Simulation summary

compound  system  method  remark  result
clean tungsten (110) surface  reaction Mo(CO)6 → Mo(CO)5* + CO* at a full inhibitor layer of acetylacetone (enol) (bound by Hacac → C5H7O2* + ½ H2; 2.7 per nm²), less one molecule per cell,, 1.48 nm² surface unit cell, gas-phase pressure of 10 Pa  transition-state theory on r2SCAN+rVV10  not checked against measurements; the product can fall back, so it assumes a further step that takes 1 s; with estimated vibrations  log10 of the net rate per site in s⁻¹ at 150 °C, for this reaction in the absence of competing ones -5.8; log10 of the net rate per site in s⁻¹ at 250 °C, for this reaction in the absence of competing ones -4.7; log10 of the net rate per site in s⁻¹ at 350 °C, for this reaction in the absence of competing ones -4.0
the gas-phase protolysis Ru(EtCp)(dmpd) + N2H4 → Ru(NH2NH)(dmpd) + EtCpH  EtCpH: 1-ethylcyclopentadiene, dmpd: 2,4-dimethylpentadienyl  ωB97M-V//ωB97X-D3(BJ)  this method missed its lab check on transition metals' reaction enthalpies  enthalpy of reaction at 298 K 196.0 kJ/mol; reaction Gibbs energy ΔrG at 100 °C and 1 bar 184.0 kJ/mol; reaction Gibbs energy ΔrG at 200 °C and 1 bar 180.6 kJ/mol; reaction Gibbs energy ΔrG at 300 °C and 1 bar 177.2 kJ/mol; reaction Gibbs energy ΔrG at 400 °C and 1 bar 173.8 kJ/mol
(31-40)-oriented 180° domain wall in GaN with the wurtzite structure  IDB* structure, kink-kink separation 3.5 cells, kink-mediated wall motion using the existing kinks  LDA on r2SCAN+rVV10 geometries  not checked against measurements  γDW 388.1 mJ/m²; domain-wall migration barrier per unit area 156.9 mJ/m²
Ru monomer on Zn(0001)  -  PBEsol  the same calculation in r2SCAN+rVV10 missed its lab check on metal adatoms; the adatom is partly embedded, or the surface buckles under it  adsorption energy referenced to the isolated gas-phase atom (negative if bound) -4.882 eV
a-In-Ga-Zn-O (In:Ga:Zn = 2:1:2) containing an H_i defect  EF at the CBM, referenced to ½H2  r²SCAN  a learned potential made the glass; not checked against measurements; some of its traps are shallow in r2SCAN, and may ionise in a larger cell  site-to-site standard deviation of the formation energy in charge state -1 0.35 eV
H-terminated Si(111) (one H per surface Si atom)  band of the bend of SiH bonded to three Si (6 modes per cell) at the reacting site after the step Si-H* + MoO2Cl2 → Si-MoO2Cl* + HCl, A_cell = 1.2 nm²  PBEsol  the product may have lower forms  ω_harm (intensity-weighted mean) 591 cm-1
NH3-mediated Ga–N bond hydrolysis in Ga(OH)2(H2O)–NHGa(OH)2(H2O) (GaN cluster model) in water  with 3 extra water molecules treated explicitly, 1 mol L⁻¹ etchant, via hydrolysis  ωB97M-V/SMD//B3LYP-D4  this method missed its lab check; the metal has fewer neighbors than in many solids, so may react far more easily than its film; the metal may hold too few waters; ωB97M-V's barriers on metals are below measured ones; forms with a further bridge, which can be much lower, were left out  overall free-energy barrier ΔG‡ (25 °C, largest climb from the reactants or any earlier minimum) 65.1 kJ/mol; log10 of the per-bond transition state theory rate in s⁻¹ at 25 °C in 1 M etchant 1.4
nitrogen-doped t-ZrO2 (P42/nmc), anion-site dopant fraction 6.25%, compensating oxygen-vacancy fraction 3.12% of O sites  fully relaxed Zr32O58N4 supercell  r2SCAN+rVV10  -  mass density ρ 6.064 g/cc; effective IR-active phonon frequency 229 cm-1
Si3H8* → SiH3SiH2* + SiH3* on TiSi(210) (Si-term., b < c < a)  -  harmonic transition-state theory on r2SCAN+rVV10//rev-vdW-DF2  the same calculation in rev-vdW-DF2 missed its lab check on barriers; it probably has a faster way to split  log10 of the backward rate constant in site⁻¹ s⁻¹ at 300 °C and unit coverages 5.3; reactive sticking coefficient at 300 °C (log10) 0.0
amorphous SiO2 with 4.1 OH per nm²  band of the antisymmetric C-H stretch of CH3 bonded to O (4 modes per cell) at the reacting site after the step O-H* + Si(nPr)(OMe)3 → O-Si(nPr)(OMe)2* + MeOH, 1.5 nm² cell  PBEsol  one small patch, and a learned potential made the glass; the product may have lower forms  mean bond distance of the stretching bonds 1.103 Å
adatom-bearing Co(0001)  reaction Co* + Htfac(g) → Co(tfac)(g) + 0.5 H2(g) (tfac = trifluoroacetylacetonate) at the added Co atom (originally bonded to 3 Co), A = 1.31 nm² per surface cell  r2SCAN+rVV10  not checked against measurements  total reaction energy per atom removed 1.92 eV
the aqueous cleavage of the Si-N bond of Si(OH)3-NH2 (a cluster model of silicon nitride) by F⁻  3 further explicit waters, etchant at 1 mol/L, associative path  B3LYP-D4/C-PCM  this method missed its lab check; ωB97M-V's Si-N barriers are far below those from measured etch rates  free energy rise between the two structures that determine the ωB97M-V barrier (25 °C) 54.5 kJ/mol